LaAgNiZn [R3m] was studied in HSE12s, where its bulk elastic modulus equals 70 GPa.
SrMgPd2Zn2 [P-3m1] was studied in PET-OMat-S (machine-learned potential), where its bulk elastic modulus equals 54 GPa.
TiPd2Zn [I4/mmm, no. 139] was studied in r2SCAN meta-GGA, where its bulk elastic modulus equals 173 GPa.
Within MACE-MPA-0 (machine-learned potential), Sc3PdAl3Si2 [P-62m] is found to have a bulk elastic modulus of 102 GPa.
Within GFN1-xTB (tight binding), HfW4Se10 [P-3m1] is found to have a bulk elastic modulus of 48 GPa.
Within SevenNet-0 (machine-learned potential), CaZrP2O8 [P-3m1] is found to have a bulk elastic modulus of 67 GPa.
B4P2AsSb [P-4m2, no. 115] was studied in DFT (PBEsol), where its bulk elastic modulus equals 143 GPa.
Within DFT (PBEsol), In2GaNAs2 [Imm2] is found to have a bulk elastic modulus of 75 GPa.
Within PET-MAD-S 1.6 (machine-learned potential), Hg4SeTe3 [P-4m2] is found to have a bulk elastic modulus of 40 GPa.
Rb2Ag2ThO4 [C2/m] was studied in HSE12, where its bulk elastic modulus equals 49 GPa.
Fe6SiGe2 [P-62m, no. 189] was studied in r2SCAN meta-GGA, where its bulk elastic modulus equals 175 GPa.
Within DFT (PBEsol), HfRhPt [Imm2, no. 44] is found to have a bulk elastic modulus of 211 GPa.